According to HSE06, the Hf-H pair (Hf_Al–Hᵢ) in θ-Al₂O₃ (C2/m, #12) (charge state +1, total spin 1/2, Al site with CN = 6 (avg. Al–O 1.93 Å), point group ≈ Cs) (remark: this charge is never the stable one) has a N↑ − N↓ summed over all Al atoms of 0.10 electrons, a N↑ − N↓ summed over all H atoms of 0.35 electrons, a N↑ − N↓ summed over all Hf atoms of 0.18 electrons and a N↑ − N↓ summed over all O atoms of 0.37 electrons.

According to r2SCAN on HSE06 geometries, the Ti-H pair (Ti_Al–Hᵢ) in 2H-AlN (charge state -2, S = 1, approximately Cs symmetry) has a N↑ − N↓ summed over all Al atoms of 0.19 electrons, a N↑ − N↓ summed over all H atoms of 0.10 electrons, a N↑ − N↓ summed over all N atoms of 0.25 electrons and a N↑ − N↓ summed over all Ti atoms of 1.46 electrons.